First-principles data

Task: estimate the r2SCAN+D3(BJ) result for Ba2CuZn in #160.
Answer: D(E) averaged from about 0.2 eV below to about 0.2 eV above EF 0.861 states/eV per atom, average electron speed at the Fermi level 3.797 10⁵ m/s, G_VRH 5.15 GPa, Young's modulus E in the Hill approximation 13.91 GPa, elastic stiffness constant C11 29.66 GPa and elastic stiffness constant C12 16.54 GPa

Task: estimate the PBEsol result for PtNi in #166 (+1% biaxial strain in the (11-20) plane, other dimensions held).
Answer: lowest optical phonon frequency at Γ (imaginary shown as negative) 127.6 cm^-1

Q: What does MACE-MPA-0 (machine-learned potential) give for Na2HOCl in #11?
A: The G_VRH is 7.73 GPa, the Young's modulus E in the Hill approximation is 20.92 GPa, the highest Γ-point phonon frequency of the simulation cell is 3629 cm^-1, the Poisson's ratio (Voigt–Reuss–Hill average) is 0.354, the polycrystalline longitudinal sound velocity is 4.073 km/s and the vt (polycrystal) is 1.938 km/s.

Q: What does HSE06 give for Zn4SSe2Te in Pmm2?
A: The effective mass of electrons is 0.14 mₑ.

Q: What does r2SCAN give for AlB4N3P2 in #44?
A: The effective mass of electrons is 0.40 mₑ.

Q: What does LDA give for antiperovskite Sr3SnO in Pm-3m?
A: The enthalpy of formation is -1.7 eV atom⁻¹.

Task: estimate the PBEsol result for Ta2Nb3VN6 in #187.
Answer: atomic volume 10 Å³/atom

Q: What does r2SCAN+rVV10 give for Ba3Sb2O8 in #166 (+2.4% biaxial strain in the (0001) plane, other dimensions held)?
A: The ΔE vs. the undeformed cell is 8.722 meV/atom and the avg. in-plane stress (+ = tension) is 3.189 GPa.